First-principles data

freestanding (010)-oriented brookite (Pbca) TiO2 film 6 cation layers thick, indices in the a, b, c = 9.2, 5.4, 5.1 Å setting, adsorbate-free by r²SCAN+rVV10 (remark: not checked against measurements) → surface formation energy (mean of both faces) 1.28 J/m², magnitude of the vacuum-level offset between the two faces 0.00 eV
vacuum-separated ZrO2 (100) slab containing 4 cation planes and constructed from the antipolar orthorhombic structure (space group Pbca), indices in the a, b, c = 10.1, 5.3, 5.1 Å setting, adsorbate-free by r²SCAN on r²SCAN+rVV10 geometries (remark: not checked against measurements) → surface formation energy (mean of both faces) 1.87 J/m², relative energy ΔE referenced to monoclinic P21/c bulk 821.2 meV per cation, parent-crystal ΔE vs. bulk monoclinic (P21/c) 39.8 meV per cation, magnitude of the vacuum-level offset between the two faces 0.00 eV
unsupported 6-cation-layer HfO2 (100) slab cleaved from the monoclinic P21/c phase, +1.5% equibiaxial strain, adsorbate-free by LDA on r²SCAN+rVV10 geometries (remark: not checked against measurements) → surface formation energy (mean of both faces, relative to the equally strained crystal) 1.97 J/m², total energy referenced to the zero-strain bulk monoclinic phase (space group P21/c) 611.7 meV per cation, bulk energy difference ΔE (equally strained parent crystal minus unstrained monoclinic P21/c) 37.4 meV per cation, magnitude of the vacuum-level offset between the two faces 0.00 eV
isolated slab with 6 metal-atom layers built from bulk P42/nmc Hf0.5Zr0.5O2 in the (110) orientation, indexed with a = 3.6 Å, b = 3.6 Å, c = 5.2 Å, alternating Hf/Zr planes, -3% in-plane biaxial strain, unpassivated by one-shot HSE06 on r²SCAN+rVV10 orbitals and geometries (remark: not checked against measurements; it may have no barrier to the lower form; only metastable) → surface formation energy (mean of both faces, relative to the equally strained crystal) 1.58 J/m², total energy referenced to the zero-strain bulk monoclinic phase (space group P21/c) 622.0 meV per cation
a free-standing (0001) film of 9 cation layers cut from layered hexagonal (P63/mmc) AlN, indexed on a 3.3 × 3.3 × 4.1 Å cell, bare by r²SCAN+rVV10 (remark: not checked against measurements) → surface formation energy (mean of both faces) 1.18 J/m², E_rel (ref. bulk WZ, P63mc) 364.7 meV per cation, energy of the crystal that it was cut from relative to the bulk wurtzite (P63mc) phase 211.8 meV per cation, magnitude of the vacuum-level offset between the two faces 0.00 eV
a free-standing (100) film of 5 cation layers cut from rock salt (Fm-3m) GaN, bare by LDA on r²SCAN+rVV10 geometries (remark: not checked against measurements) → surface formation energy (mean of both faces) 1.25 J/m², E_rel (ref. bulk WZ, P63mc) 1151.0 meV per cation, energy of the crystal that it was cut from relative to the bulk wurtzite (P63mc) phase 872.5 meV per cation, magnitude of the vacuum-level offset between the two faces 0.01 eV